First-principles data

HSE06@PBE gives a sheet of MoSeTe [No. 164] (1 ML) (remark: doubtful) an ionisation energy of 5.6 eV.

PBEsol gives the (11-20) surface of L11 CoPt [R-3m] (8.0 Å film) an E_vac − EF of 5.0 eV.

PBE+D3(BJ) predicts that a neutral vacant W site (Va_W) in WTaS4 [No. 187] (24-atom supercell, referenced to the pure elements) has a formation energy of 6.3 eV.

Experimentally, bulk SiC (2H, P63mc) has a band gap of 3.3 eV. GLLB-SC gives a (10-10)-oriented surface of wurtzite silicon carbide (5.3 Å thick hydrogen-passivated film) a calculated energy band gap of 5.4 eV.

PBE predicts that a Ru substitutional on Ta (Ru_Ta) in ferroelectric lithium tantalate (1 in every 8 substituted) has a total magnetization of the cell of 3 μB and a maximum spin magnetic moment on a single atom of 1.404 μB.

SevenNet-l3i5 (machine-learned potential) predicts that neutral Zr on the Hf site (Zr_Hf) (site 4 of 4) in ZrHf2N4 [No. 6] (28-atom supercell, referenced to the pure elements) has a formation energy of 0.5 eV.

SevenNet-l3i5 (machine-learned potential) gives a Se substitutional on Cl (Se_Cl) in α-cesium chloride (1 in every 16 substituted) a substitutional energy of 2.9 eV.

SCAN gives a sheet of GeSb2Te4 [R3m] (2 layers) (remark: doubtful) an ionisation energy of 4.3 eV.

PBEsol predicts that the (010) surface of BaH2 [Pnma] (6.2 Å film) has a vertical distance between the film's topmost and bottommost nuclei of 4.716 Å and a shortest interatomic contact of 2.413 Å.

LDA predicts that a Br substitutional on Te (Br_Te) (site 2 of 3) in Bi2Sb2Se3Te3 [No. 160] (1 in every 12 substituted) (remark: doubtful: it includes the strain energy of another functional's geometry) has a substitutional energy of -0.3 eV.

PBE predicts that the (100) surface of RuNi3 [Pmmn] (8.2 Å film) has an E_vac − EF of 5.1 eV.

PBE gives In2AlAs3 [No. 119] (remark: doubtful: the gap is so narrow that the bands may be crossed or inverted) a calculated energy band gap of 0.1 eV.